Simulation summary

structurally distorted (100)-oriented cubic TaN with a bare surface, surface Ta atom (bonded to 5 N, and to Ge of the adsorbate; 0.6 Å below the adsorbate-free surface's top heavy atom) beside reacted GeCl4 (split into Cl2Ge (on Ta) and 2 × Cl (on Ta)), surface coverage 0.65 nm⁻² / r²SCAN on r²SCAN+rVV10 geometries (remark: the thin slab distorts; the surface is metastable, as it has a lower form; other products may be lower) / Ta Bader charge (ground state) 1.72 e / QTAIM charge of Ta in the presence of the core hole, including the hole's charge 1.18 e
RuTi in No. 221, Ta diffusion via vacancies, starting from Ta_Ru + V_Ru, lowest-energy pair with Ta moved to the Ti site / r²SCAN / net Bader charge of the Ta atom in the transition state -0.48 e / μ(Ta) at the transition state 0 μB / relaxation volume at the saddle point 6.4 Å3 / d$_{min}$(Ta-Ti) at the TS 2.67 Å / d$_{min}$(Ta-Ru) at the TS 3.02 Å